Task: estimate the ωB97M-V//PBE0-D3(BJ) result for the gas-phase reaction Ta(iBu)Cl4 → TaHCl4 + Me2C=CH2 (remark: not checked against measurements).
Answer: enthalpy change of the reaction at 298 K 101.8 kJ mol⁻¹, G(products) − G(reactants) at 298 K and 1 bar 51 kJ mol⁻¹, G(products) − G(reactants) at 500 K and 1 bar 14 kJ mol⁻¹ and G(products) − G(reactants) at 700 K and 1 bar -22 kJ mol⁻¹

Task: estimate the r²SCAN+rVV10 result for the reaction As-Se + H2O → As-OH + H-Se of one molecule with one As-Se bond in glassy As2Se3 (scission of a representative 2.5 Å bond, with 3 Se around the attacked arsenic and 2 As subtending 88° at the leaving selenium) (remark: not checked against measurements; a learned potential made the glass).
Answer: energy of the molecular precursor state relative to the gas-phase molecule plus the empty glass 0.05 eV

Task: estimate the HSE06 ΔSCF on r²SCAN geometries result for the (P_{C} + F_{C}) complex in 4H-SiC (4H polytype, charge +2, on the C site with 4 Si at 1.89 Å, atom: Si with 2 C at 1.85 to 1.86 Å, 1 P at 2.22 Å and 1 Si at 2.58 Å, 2.2 Å from the defect) (remark: such values missed their lab check; the frozen core may make Si's shifts 10 to 20% too large).
Answer: Si 2p BE shift referenced to the same crystallographic site in the pristine host 0.40 eV and Si 2p XPS chemical shift vs. the mean of all silicon sites in the defect-free crystal 0.42 eV

Q: What does PBE0-D3(BJ)//ωB97X-D3(BJ) give for the gas-phase dissociative ionization e⁻ + AlMe(NiPr2) → Al(NiPr2) + CH3⁺ + 2 e⁻ (remark: not checked against measurements)?
A: The thermodynamic threshold energy at 0 K is 11.69 eV.

Task: estimate the RPBE + defect scattering theory result for Ru on Al's site in NiAl (Pm-3m) (remark: not checked against measurements).
Answer: Δρ_0/c in the dilute limit 13.2 μΩ cm per at.%

Q: What does transition-state theory on HSE06-D3(BJ)//r²SCAN+rVV10 give for the reaction MoO2Cl2 → MoO2Cl* + Cl* at a full inhibitor layer of 3-hexyne (bound by hexyne + H* → C6H11*; 2.5 per nm²) on amorphous HfO2 with 6.7×10¹⁴ OH/cm² (1.19 nm² periodic slab, gas held at 10 Pa) (remark: not checked against measurements; from a constrained structure, not a true saddle; one patch of a glass that a learned potential made; the true top may be higher; with estimated vibrations)?
A: The common logarithm of the forward reaction rate coefficient (per second, from the adsorbed state) at 400 °C is 11.4.

Task: estimate the HSE06 result for an O vacancy next to 2 substitutional N on 2 neighboring O sites, near the interface of amorphous HfO2 on amorphous In2O3 (in the amorphous HfO2, 2.0 Å away from interface 1) (remark: one site in one model; a lower structure may be missing; a nearby site is lower; a lower state of another sort isn't counted; includes a wider rearrangement of the stack; an unsure charge correction; not checked against measurements).
Answer: reaction energy for passivation with N2 and O2 molecules as sources and sinks of atoms (negative if exothermic), E_F at mid-gap of amorphous In2O3 7.30 eV

Q: What does PBEsol on HSE06 geometries give for the (C_{i} + In_{Si}) complex in Si (charge 0, spin 1/2, about Cs symmetry, nucleus: C with 3 Si at 1.80 to 1.83 Å, part of the defect and with the most spin) (remark: sensitive to the k-mesh)?
A: The integrated spin magnetization in the atom's Voronoi volume is 0.208 electrons.

Q: What does r²SCAN+rVV10 give for a 0°-aligned WS2/WS2 bilayer with both layers on AbA sites (under -1% biaxial strain, stacking listed bottom to top, anions in uppercase) (remark: not checked against measurements)?
A: The relative energy with respect to AbA BcB stacking is 63.49 meV per unit cell and the vertical distance between the nearest atomic planes of adjacent layers is 3.721 Å.

Q: What does LDA give for P21/c ZrO2 co-doped with 3.12% Gd and 3.12% Sc on the cation sublattice, charge-compensated by vacancies on 1.56% of O sites (zero pressure, one Zr30GdScO63 SQS) (remark: not checked against measurements)?
A: The smallest pseudocubic lattice constant is 5.101 Å, the pseudocubic lattice parameter b_pc, with a_pc ≤ b_pc ≤ c_pc is 5.187 Å and the length of the longest pseudocubic cell edge is 5.241 Å.

Q: What does ωB97M-V//r²SCAN+rVV10 give for methoxo(methyl)bis(methylcyclopentadienyl)hafnium adsorbed on a full inhibitor layer of trimethoxy(propyl)silane (bound by Si(nPr)(OMe)3 + H* → SiC5H13O2* + CH4O; 2.8 per nm²), less one molecule per cell, on amorphous SiO2 with 4.1×10¹⁴ OH/cm² (simulation cell cross-section 1.45 nm²) (remark: not checked against measurements; one patch of a glass that a learned potential made; the slab has a lower form)?
A: The non-dissociative adsorption energy (negative if bound) is -1.03 eV.

Task: estimate the r²SCAN+rVV10 result for the etch step (*Ge)2GeCl2 + HCl(g) → (*Ge)GeCl3 + *GeH (HCl breaking the Ge-Ge back bond; once the site has reacted with 1 Cl2) on Ge(100)-(2×1) slab fully Cl-capped at the dimers, one Cl per dimer atom (1.28 nm^2 surface supercell) (remark: includes the strain of a crowded layer).
Answer: r(Ge-Cl) at the TS, bond formed 2.53 Å, r(Ge-H) at the TS, bond formed 2.53 Å, r(Cl-H) at the TS, bond broken 1.32 Å, Ge-Ge distance at the transition state, a bond that the reaction breaks 3.73 Å and lower limit of the imaginary vibrational frequency at the transition state 255 cm-1

Q: What does ωB97X-D3(BJ) give for the gas-phase abstraction Ru(EtCp)(dmpd) + H → Ru(cyclo[C(CH2CH2)CHCHCHCH])(dmpd) + H2 (dmpd: 2,4-dimethylpentadienyl)?
A: The change in entropy from reactants to products at 298 K and 1 bar is 12.0 J/(mol K) and the zero-point vibrational energy contribution to the heat of reaction is -7.8 kJ mol⁻¹.

Q: What does r2SCAN give for a Zn atom (bonded to 4 O at 1.90 to 2.12 Å) in amorphous In-Ga-Zn oxide (In:Ga:Zn = 2:1:2) (defect-free, quenched sample 2) (remark: such values missed their lab check; a learned potential made the glass)?
A: The electric quadrupole interaction constant C_Q(⁶⁷Zn) is -26.3 MHz and the asymmetry parameter η of the electric field gradient tensor is 0.76.

Task: estimate the r2SCAN result for an O atom (bonded to 1 In and 3 Zn; 3.24 Å from the defect) at an O vacancy holding one H (charge +1; as H on metal; the missing O was bonded to 1 In, 1 Ga and 2 Zn; nearest metals Ga at 1.8 Å, Zn at 2.0 Å, In at 2.1 Å, Zn at 2.7 Å and Zn at 3.0 Å) in amorphous InGaZnO_x (In/Ga/Zn molar ratio 5/1/6) (remark: such values missed their lab check; a learned potential made the glass).
Answer: nuclear quadrupole coupling constant C_Q of ¹⁷O 2.71 MHz and asymmetry parameter η of the electric field gradient tensor 0.77

Task: estimate the HSE06 on r²SCAN geometries (VASP) result for Al_Ga at the (111) intrinsic stacking fault in cubic As1 Ga1 (F-43m, #216) (q = 0) (remark: not checked against measurements).
Answer: segregation energy at the site closest to the fault plane (negative = bound) -0.011 eV

Q: What does r²SCAN+rVV10 give for a 6-atom Sn cluster on Ru(0001) (lowest flat-lying form)?
A: The min. d(Sn–Sn), intracluster is 3.04 Å, the shortest distance to a surface Ru atom is 2.65 Å, the total Bader charge of the cluster is 1.53 e, the net Hirshfeld spin moment of the cluster is 0.0 Bohr magnetons and the cluster adhesion energy referenced to the unrelaxed gas-phase cluster in its supported shape (positive means bound) is 17.30 eV.

Q: What does r2SCAN give for Ti at the Σ13 (320)[001] symmetric tilt grain boundary in fcc Cu (substituting for Cu 3.4 Å from the boundary plane, one solute atom per 0.69 nm²) (remark: this method missed its lab check)?
A: The impurity segregation energy with respect to the substitutional position in bulk Cu (negative = attractive) is 0.04 eV.

Q: What does a collision-limit estimate on ωB97M(2)//PBE0-D3(BJ) give for the gas-phase reaction GaH2(NEtMe) → GaH2 + NEtMe (remark: not checked against measurements)?
A: The upper-bound log10 k(p→∞) at 200 °C, with k in s⁻¹ is -19.2, the upper-bound log10 k(p→∞) at 300 °C, with k in s⁻¹ is -12.6 and the upper-bound log10 k(p→∞) at 400 °C, with k in s⁻¹ is -8.0.

Task: estimate the PBEsol on HSE06 geometries result for the point defect N_{O} in hafnon (HfSiO4) (charge +3, spin 1, about C1 symmetry, nucleus: Hf with 8 O at 2.00 to 2.68 Å, 3.66 Å from the atom with the most spin) (remark: this charge is never the stable one; a lower, rearranged state exists; the isotropic part lacks core polarization).
Answer: isotropic component of the ¹⁷⁷Hf hyperfine tensor 2.64 MHz and b(¹⁷⁷Hf) in A∥ = a + 2b 0.59 MHz

Task: estimate the B2GP-PLYP-D3(BJ)//ωB97X-D3(BJ) result for gaseous Sb4 (name: tetraantimony) (remark: not checked against measurements; spin-contaminated).
Answer: vertical detachment energy of the anion 1.46 eV

Task: estimate the harmonic transition-state theory on rev-vdW-DF2 result for the reaction Ni(EtCp)2* + H* → Ni(EtCp)* + EtCpH* on Ni-terminated δ-Ni2Si(100) (axes b < a < c) (EtCpH: 1-ethylcyclopentadiene) (remark: this method missed its lab check on barriers; the path may rise further; only an estimate, as no saddle converged).
Answer: log10 k_fwd (s⁻¹ per site, unit coverages) at 200 °C 3.0, log10 k_fwd (s⁻¹ per site, unit coverages) at 300 °C 4.7, log10 k_fwd (s⁻¹ per site, unit coverages) at 400 °C 5.9 and log10(k_rev/s⁻¹) at 300 °C, per site at unit coverages -17.8

Task: estimate the HISS result for an O vacancy holding two H in amorphous InGaZnO4 of low density (4.75 g/cm³) (remark: a learned potential made the glass; not checked against measurements).
Answer: spread (1σ) over sites in the smallest single-hop diffusion barrier of H among the cations, charge state 0 0.37 eV

Task: estimate the r2SCAN result for a self-supporting film (orientation (001), thickness 1.17 nm) of tetragonal Mo1 Si2 (I4/mmm, #139) (9-atomic-layer slab, both surfaces Si-terminated, unrelaxed spacing of 1.29 Å to the subsurface Mo layer, ordered O adlayer (9.7 atoms/nm²) on the top surface, T = 300 K, transport along [010]) (remark: not checked against measurements; partly reconstructed from the ideal cut).
Answer: ballistic conductance per unit width 3.76 G₀/nm, ballistic conductance per unit cross-sectional area 0.248 ×10¹⁵ S/m², ballistic conductance per area normalized to the bulk value 2.29, conductivity ratio σ/σ_bulk assuming equal, constant relaxation times 1.70 and G_bal/G_bal,clean along the same crystal direction 1.11

Q: What does r²SCAN ΔSCF on r²SCAN+rVV10 geometries give for a surface Ni atom (bonded to H and 4 Si, and to Si of the adsorbate; 0.1 Å above the adsorbate-free surface's top heavy atom) beside reacted SiH3 (split into SiH2 (on Ni and Si) and H (on Si)) on pristine (010) facet of Pnma NiSi (smallest lattice constant b) (at a coverage of 0.89/nm²) (remark: its lab check passed, but had no case like this; the thin slab distorts; the surface is metastable, as it has a lower form; other products may be lower)?
A: The Ni 2p3/2 relative binding energy (substrate line set to zero) is -0.71 eV, the initial-state contribution to the Ni 2p3/2 core-level shift relative to the substrate peak is -0.66 eV and the Ni 2p3/2 XPS shift due to final-state effects, measured from the substrate's own peak is -0.05 eV.

Q: What does TASK give for the C_Si defect near the polar-face SiO2/4H-SiC interface (SiO2 on carbon-face (000-1) 4H-SiC, site in the SiC 1.4 Å away from interface 2, with 4 nearest-neighbour C) (remark: one site in one model; shallow levels aren't counted; includes a wider rearrangement of the stack)?
A: The lowest-formation-energy charge state with the Fermi level at the valence band edge of 4H-SiC is 2 e and the q at E_F = E_CBM (4H-SiC) is 0.00 e.

Task: estimate the binary-encounter-Bethe (BEB) theory on Hartree-Fock orbitals with an ωB97M-V threshold result for gaseous Cu(OiPr) (name: isopropoxocopper) (remark: not checked against measurements; Hartree-Fock's electronic state may differ from DFT's).
Answer: total ionisation cross section σ_ion for 10 eV electrons 0.397 Å², total ionisation cross section σ_ion for 12 eV electrons 0.861 Å², total ionisation cross section σ_ion for 15 eV electrons 1.87 Å², total ionisation cross section σ_ion for 20 eV electrons 4.20 Å², total ionisation cross section σ_ion for 30 eV electrons 7.82 Å² and total ionisation cross section σ_ion for 50 eV electrons 11.4 Å²

Task: estimate the r2SCAN result for monoclinic (P21/c) Hf0.5Zr0.5O2 with Lu on 6.25% of the cation sites and Ta on 6.25% of the cation sites (stress-free, one quasi-random Hf14Zr14Lu2Ta2O64 cell).
Answer: ⟨ε^S⟩, static relative permittivity 19.2, lowest principal clamped static permittivity ε^S 15.7, second-largest principal static permittivity at constant strain 20.1 and highest principal static relative permittivity at constant strain 21.8

Q: What does G0W0 from r²SCAN + r²SCAN relaxation energies give for the point defect Nb_{Si} in beta-Si3N4 (remark: less sure for a partly filled d or f shell; the host's gap may be too narrow; not converged with the cell's size; not checked against measurements)?
A: The (+/0) charge transition level above the VBM is 2.94 eV.

Task: estimate the a mean-field microkinetic model on rev-vdW-DF2 (worse than guessing on published processes) result for Rh thermal ALD on Rh(211) with CpRh(cod) as precursor and N2H4 as co-reactant (doses: 10 Pa for 2 s then 100 Pa for 10 s, with 5 s purges, cod: 1,5-cyclooctadiene) (remark: this model missed its lab check; every site acts as a step edge in the model; the precursor already loosens a ligand as it lands; the model has no sink for the precursor's carbon, so any that stays limits growth; no growth of Rh, with solid C favoured; that may be false, as this functional puts deposition too far uphill).
Answer: net growth per cycle (GPC) of Rh at 100 °C 0.00 atoms/nm² and net growth per cycle (GPC) of Rh at 200 °C 0.00 atoms/nm²

Q: What does r²SCAN-D4/SMD//B3LYP-D4 give for the reaction Ge(SiH3)2F-H + F⁻ (Ge-H cleavage, aqueous, SiGe cluster model) (1 M etchant, 3 more waters treated explicitly, associative channel) (remark: this method missed its lab check; the change with temperature is unreliable; ωB97M-V's barriers for Ge and SiGe are far above those from measured etch rates)?
A: The log10 of the Eyring rate constant per bond (s⁻¹) at 80 °C and 1 M etchant is -7.5.

Task: estimate the r²SCAN+rVV10 result for brookite TiO2 with 1 Mg substituting for Ti and 1 O vacancy per 8 formula units (lowest-energy configuration found, zero stress, space group P1) (remark: not checked against measurements; the brookite cell's phonons weren't tested).
Answer: smallest of the lattice parameters a, b and c 5.178 Å, second-longest lattice constant 5.570 Å, longest lattice parameter 9.358 Å, V/Z 33.67 Å³ and largest atomic shift from an ideal position 0.90 Å